Computed values

We ran r2SCAN on a C interstitial in α-aluminum oxide [#167] (in the q = 0 charge state) and found that its Bader charge of O (one atom 2.6 Å from the defect's centre) is -1.68 e, its Bader charge of O (mean over 3 atoms 2.7 Å from the defect's centre) is -1.67 e, its Bader charge of O (one atom 2.8 Å from the defect's centre) is -1.67 e, its Bader charge of Al (one atom 2.9 Å from the defect's centre) is 2.51 e, its Bader charge of O (one atom 3.0 Å from the defect's centre) is -1.66 e and its Bader charge of O (one atom 4.0 Å from the defect's centre) is -1.67 e.